DFT results

binary-encounter-Bethe (BEB) theory on Hartree-Fock orbitals with an ωB97M-V threshold gives gaseous RuO2(OH) (name: hydroxodioxoruthenium) (remark: not checked against measurements; its ionization threshold is unsure; Hartree-Fock's electronic state may differ from DFT's) a total electron-impact ionization cross section at 100 eV of 8.30 Å², a total electron-impact ionization cross section at 200 eV of 7.32 Å², a total electron-impact ionization cross section at 500 eV of 4.68 Å² and a total electron-impact ionization cross section at 1000 eV of 2.94 Å².
binary-encounter-Bethe (BEB) theory on Hartree-Fock orbitals with an ωB97M-V threshold predicts that gaseous BMe2(OSiH3) (name: dimethyl(siloxy)borane) (remark: not checked against measurements) has a total electron-impact ionization cross section at 100 eV of 12.4 Å², a total electron-impact ionization cross section at 200 eV of 9.81 Å², a total electron-impact ionization cross section at 500 eV of 5.75 Å² and a total electron-impact ionization cross section at 1000 eV of 3.48 Å².
binary-encounter-Bethe (BEB) theory on Hartree-Fock orbitals with an ωB97M-V threshold gives gaseous WF5(NEtMe) (name: (ethylmethylamido)pentafluorotungsten) (remark: not checked against measurements; Hartree-Fock's electronic state may differ from DFT's) a total electron-impact ionization cross section at 100 eV of 16.6 Å², a total electron-impact ionization cross section at 200 eV of 14.7 Å², a total electron-impact ionization cross section at 500 eV of 9.45 Å² and a total electron-impact ionization cross section at 1000 eV of 5.94 Å².
binary-encounter-Bethe (BEB) theory on Hartree-Fock orbitals with an ωB97M-V threshold gives gaseous AlF3(PMe3) (name: trifluoro(trimethylphosphine)aluminium) (remark: not checked against measurements) a total electron-impact ionization cross section at 100 eV of 15.4 Å², a total electron-impact ionization cross section at 200 eV of 12.9 Å², a total electron-impact ionization cross section at 500 eV of 7.97 Å² and a total electron-impact ionization cross section at 1000 eV of 4.93 Å².
binary-encounter-Bethe (BEB) theory on Hartree-Fock orbitals with an ωB97M-V threshold gives gaseous AlCl3(OH2) (name: aquatrichloroaluminium) (remark: not checked against measurements) a total electron-impact ionization cross section at 100 eV of 13.3 Å², a total electron-impact ionization cross section at 200 eV of 10.4 Å², a total electron-impact ionization cross section at 500 eV of 6.00 Å² and a total electron-impact ionization cross section at 1000 eV of 3.61 Å².
binary-encounter-Bethe (BEB) theory on Hartree-Fock orbitals with an ωB97M-V threshold predicts that gaseous TeO2Br2 (name: dibromodioxotellurium) (remark: not checked against measurements) has a total electron-impact ionization cross section at 100 eV of 12.5 Å², a total electron-impact ionization cross section at 200 eV of 9.98 Å², a total electron-impact ionization cross section at 500 eV of 5.89 Å² and a total electron-impact ionization cross section at 1000 eV of 3.57 Å².
binary-encounter-Bethe (BEB) theory on Hartree-Fock orbitals with an ωB97M-V threshold gives gaseous CoOBr2 (name: dibromooxocobalt) (remark: not checked against measurements; its ionization threshold is unsure; Hartree-Fock's electronic state may differ from DFT's) a total electron-impact ionization cross section at 100 eV of 10.5 Å², a total electron-impact ionization cross section at 200 eV of 8.47 Å², a total electron-impact ionization cross section at 500 eV of 5.12 Å² and a total electron-impact ionization cross section at 1000 eV of 3.16 Å².
binary-encounter-Bethe (BEB) theory on Hartree-Fock orbitals with an ωB97M-V threshold gives gaseous Si(CF3)F2 (name: difluoro(trifluoromethyl)silicon) (remark: not checked against measurements) a total electron-impact ionization cross section at 100 eV of 8.11 Å², a total electron-impact ionization cross section at 200 eV of 7.56 Å², a total electron-impact ionization cross section at 500 eV of 5.06 Å² and a total electron-impact ionization cross section at 1000 eV of 3.24 Å².
binary-encounter-Bethe (BEB) theory on Hartree-Fock orbitals with an ωB97M-V threshold predicts that gaseous OsO2Cl2 (name: dichlorodioxoosmium) (remark: not checked against measurements; Hartree-Fock's electronic state may differ from DFT's) has a total electron-impact ionization cross section at 100 eV of 11.9 Å², a total electron-impact ionization cross section at 200 eV of 9.89 Å², a total electron-impact ionization cross section at 500 eV of 6.02 Å² and a total electron-impact ionization cross section at 1000 eV of 3.70 Å².
binary-encounter-Bethe (BEB) theory on Hartree-Fock orbitals with an ωB97M-V threshold predicts that gaseous BHMe2 (name: dimethylborane) (remark: not checked against measurements) has a total electron-impact ionization cross section at 100 eV of 7.95 Å², a total electron-impact ionization cross section at 200 eV of 6.22 Å², a total electron-impact ionization cross section at 500 eV of 3.60 Å² and a total electron-impact ionization cross section at 1000 eV of 2.17 Å².
binary-encounter-Bethe (BEB) theory on Hartree-Fock orbitals with an ωB97M-V threshold predicts that gaseous PbO2 (name: lead dioxide) (remark: not checked against measurements; too low, as an outer core shell is left out) has a total electron-impact ionization cross section at 100 eV of 6.30 Å², a total electron-impact ionization cross section at 200 eV of 5.19 Å², a total electron-impact ionization cross section at 500 eV of 3.15 Å² and a total electron-impact ionization cross section at 1000 eV of 1.93 Å².
binary-encounter-Bethe (BEB) theory on Hartree-Fock orbitals with an ωB97M-V threshold predicts that gaseous TiF4(AsH3) (name: (arsine)tetrafluorotitanium) (remark: not checked against measurements; Hartree-Fock's electronic state may differ from DFT's) has a total electron-impact ionization cross section at 100 eV of 10.5 Å², a total electron-impact ionization cross section at 200 eV of 9.21 Å², a total electron-impact ionization cross section at 500 eV of 5.91 Å² and a total electron-impact ionization cross section at 1000 eV of 3.73 Å².
binary-encounter-Bethe (BEB) theory on Hartree-Fock orbitals with an ωB97M-V threshold gives gaseous MoCl6 (name: molybdenum hexachloride) (remark: not checked against measurements; Hartree-Fock's electronic state may differ from DFT's) a total electron-impact ionization cross section at 100 eV of 21.0 Å², a total electron-impact ionization cross section at 200 eV of 16.5 Å², a total electron-impact ionization cross section at 500 eV of 9.57 Å² and a total electron-impact ionization cross section at 1000 eV of 5.77 Å².
binary-encounter-Bethe (BEB) theory on Hartree-Fock orbitals with an ωB97M-V threshold predicts that gaseous POCl3 (name: phosphoryl chloride) (remark: not checked against measurements) has a total electron-impact ionization cross section at 100 eV of 11.9 Å², a total electron-impact ionization cross section at 200 eV of 9.59 Å², a total electron-impact ionization cross section at 500 eV of 5.65 Å² and a total electron-impact ionization cross section at 1000 eV of 3.43 Å².
binary-encounter-Bethe (BEB) theory on Hartree-Fock orbitals with an ωB97M-V threshold gives gaseous OCH3 (name: methoxy radical) (remark: not checked against measurements) a total electron-impact ionization cross section at 100 eV of 4.11 Å², a total electron-impact ionization cross section at 200 eV of 3.46 Å², a total electron-impact ionization cross section at 500 eV of 2.13 Å² and a total electron-impact ionization cross section at 1000 eV of 1.31 Å².
binary-encounter-Bethe (BEB) theory on Hartree-Fock orbitals with an ωB97M-V threshold predicts that gaseous RhOBr2 (name: dibromooxorhodium) (remark: not checked against measurements; Hartree-Fock's electronic state may differ from DFT's) has a total electron-impact ionization cross section at 100 eV of 12.3 Å², a total electron-impact ionization cross section at 200 eV of 9.86 Å², a total electron-impact ionization cross section at 500 eV of 5.87 Å² and a total electron-impact ionization cross section at 1000 eV of 3.59 Å².
binary-encounter-Bethe (BEB) theory on Hartree-Fock orbitals with an ωB97M-V threshold predicts that gaseous CH2Br2 (name: dibromomethane) (remark: not checked against measurements) has a total electron-impact ionization cross section at 100 eV of 9.84 Å², a total electron-impact ionization cross section at 200 eV of 7.45 Å², a total electron-impact ionization cross section at 500 eV of 4.21 Å² and a total electron-impact ionization cross section at 1000 eV of 2.51 Å².
binary-encounter-Bethe (BEB) theory on Hartree-Fock orbitals with an ωB97M-V threshold predicts that gaseous TaH2Cl3 (name: trichlorodihydridotantalum) (remark: not checked against measurements; Hartree-Fock's electronic state may differ from DFT's) has a total electron-impact ionization cross section at 100 eV of 13.1 Å², a total electron-impact ionization cross section at 200 eV of 10.3 Å², a total electron-impact ionization cross section at 500 eV of 5.95 Å² and a total electron-impact ionization cross section at 1000 eV of 3.58 Å².
binary-encounter-Bethe (BEB) theory on Hartree-Fock orbitals with an ωB97M-V threshold gives gaseous c-C4F8 (name: octafluorocyclobutane) (remark: not checked against measurements; its ionization threshold is unsure) a total electron-impact ionization cross section at 100 eV of 12.1 Å², a total electron-impact ionization cross section at 200 eV of 11.6 Å², a total electron-impact ionization cross section at 500 eV of 7.89 Å² and a total electron-impact ionization cross section at 1000 eV of 5.09 Å².
binary-encounter-Bethe (BEB) theory on Hartree-Fock orbitals with an ωB97M-V threshold gives gaseous SiH3Me (name: methylsilane) (remark: not checked against measurements) a total electron-impact ionization cross section at 100 eV of 6.92 Å², a total electron-impact ionization cross section at 200 eV of 5.26 Å², a total electron-impact ionization cross section at 500 eV of 2.97 Å² and a total electron-impact ionization cross section at 1000 eV of 1.77 Å².
binary-encounter-Bethe (BEB) theory on Hartree-Fock orbitals with an ωB97M-V threshold predicts that gaseous AuCl(PF3) (name: chloro(trifluorophosphine)gold) (remark: not checked against measurements; Hartree-Fock's electronic state may differ from DFT's) has a total electron-impact ionization cross section at 100 eV of 13.1 Å², a total electron-impact ionization cross section at 200 eV of 11.1 Å², a total electron-impact ionization cross section at 500 eV of 6.98 Å² and a total electron-impact ionization cross section at 1000 eV of 4.35 Å².
binary-encounter-Bethe (BEB) theory on Hartree-Fock orbitals with an ωB97M-V threshold predicts that gaseous TaCl4(OiPr) (name: tetrachloro(isopropoxo)tantalum) (remark: not checked against measurements; Hartree-Fock's electronic state may differ from DFT's) has a total electron-impact ionization cross section at 100 eV of 23.5 Å², a total electron-impact ionization cross section at 200 eV of 18.7 Å², a total electron-impact ionization cross section at 500 eV of 11.0 Å² and a total electron-impact ionization cross section at 1000 eV of 6.68 Å².
binary-encounter-Bethe (BEB) theory on Hartree-Fock orbitals with an ωB97M-V threshold gives gaseous Ge(SiCl3)Cl3 (name: trichloro(trichlorosilyl)germane) (remark: not checked against measurements) a total electron-impact ionization cross section at 100 eV of 21.5 Å², a total electron-impact ionization cross section at 200 eV of 16.6 Å², a total electron-impact ionization cross section at 500 eV of 9.52 Å² and a total electron-impact ionization cross section at 1000 eV of 5.71 Å².
binary-encounter-Bethe (BEB) theory on Hartree-Fock orbitals with an ωB97M-V threshold predicts that gaseous SnF2Br (name: bromodifluorotin) (remark: not checked against measurements) has a total electron-impact ionization cross section at 100 eV of 8.29 Å², a total electron-impact ionization cross section at 200 eV of 6.81 Å², a total electron-impact ionization cross section at 500 eV of 4.14 Å² and a total electron-impact ionization cross section at 1000 eV of 2.55 Å².